Calculated properties

When HfSi2 on a SiGe(110) substrate is calculated with r2SCAN with HSE06 band edges, the electron barrier is 0.589 eV and the hole barrier is 0.445 eV.
We ran r2SCAN+rVV10 with HSE06 band edges on tetragonal Pd4S(100)/tetragonal SnO(001) (remark: this method failed a lab check: a barrier's change between two metals on one substrate) and found that its electron barrier is 0.0593 eV and its hole barrier is 0.183 eV.